First-principles data

Task: estimate the HISS+SOC result for the (112̄0) face of trigonal In₂Ga₂PSb₃ in P3m1, trigonal (10.8 Å thick).
Answer: calculated min. direct gap 1.463 eV

Task: estimate the GGA-PBEsol result for monoclinic SrPd₄Al₈ in C2/m, monoclinic.
Answer: density of states within about 0.4 eV of the Fermi energy 0.294 states/eV per atom

Task: estimate the TM result for the (112̄0) face of hexagonal CaAuAs in P6₃mc, hexagonal (6.6 Å thick).
Answer: ionisation energy 4.51 eV

Task: estimate the DD-PBE0 result for phosphorus replacing sulfur (P_S) (6-fold site) in tetragonal Mg₆ZrS₈ in I4/mmm, tetragonal (on 1 of 16 sublattice sites) (remark: doubtful).
Answer: calculated largest Eg near the Fermi energy 1.868 eV, total spin moment ms of the cell 1 μ_B and maximum site-projected spin moment 0.284 μ_B

Q: What does HSE06 hybrid DFT give for a neutral barium-site vacancy (V_Ba) in rhombohedral BaHfP₂ in R3̄m, rhombohedral (calculated in a cell of 28 atoms)?
A: The density of states within about 0.4 eV of the Fermi energy is 0.254 states/eV per atom.

Task: estimate the r2SCAN meta-GGA result for Ba3Sr3Sn2O2 in R-3m.
Answer: formation energy -1.66 eV/atom

Task: estimate the r2SCAN+D3(BJ) result for a neutral selenium-site vacancy (V_Se) (site 2 of 4) in monoclinic HfTiPt₂Se₈ in P2/m, monoclinic (calculated in a cell of 24 atoms).
Answer: density of states within about 0.4 eV of the Fermi energy 0.292 states/eV per atom

Task: estimate the GGA-PBEsol result for a neutral arsenic-site vacancy (V_As) (8-fold site) in tetragonal CsMg₄As₃ in P4/mmm, tetragonal (calculated in a cell of 32 atoms) (remark: doubtful: the moment doesn't fit the electron count, so bands are partly filled on this k-mesh).
Answer: calculated largest Eg near the Fermi energy 0.557 eV and calculated gap between the highest occupied and lowest unoccupied levels 0.000 eV